{"formula": "Al6Sb5As", "sg": "P-62m, No. 189", "xc": "hybrid DFT (HSE06)", "remark": "doubtful: it includes the strain energy of another functional's geometry", "alloy formation enthalpy from the P63/mmc parent compounds AlAs and AlSb [meV/atom]": 10.39}